Simulation summary

Compound; Symmetry; Method; Electronic DOS in a window of about ±0.2 eV centered on the Fermi energy [states/eV per atom]
Ir2PtNiAl4; Pm; optB88-vdW; 0.441
CdHgSn2S4; P3m1; DFT-PBE; 0.194